DFT results

amorphous SiO$_{2}$ with 4.1×10¹⁴ OH/cm², trimethylaluminium adsorbed on a full inhibitor layer of (dimethylamino)trimethylsilane (bound by SiMe3(NMe2) + H* → SiC3H9* + C2H7N; 2.8 per nm²), 1.45 nm² cell | transition-state theory on rev-vdW-DF2//r²SCAN+rVV10 (remark: not checked against measurements; one patch of a glass that a learned potential made; the slab has a lower form; with estimated vibrations) | Arrhenius activation energy of molecular desorption (250 °C) 0.35 eV | log10 of the rate constant of molecular desorption in s⁻¹ (150 °C) 11.7 | log10 of the rate constant of molecular desorption in s⁻¹ (250 °C) 12.5 | log10 of the rate constant of molecular desorption in s⁻¹ (350 °C) 13.0